r²SCAN+rVV10 run on H/Si(001)-(2×1) surface, neutral Ga atom on Si's site, simulation cell of area 2.36 nm² (remark: this method missed its lab check; a state is metallic, and so sensitive to the k-mesh) finished: E_seg from layer 9 to layer 6, negative if favourable = 0 eV, segregation energy from the ninth atomic layer to the top atomic layer, with that site's H gone to the gas as ½ H2 (negative if favourable) = -0.20 eV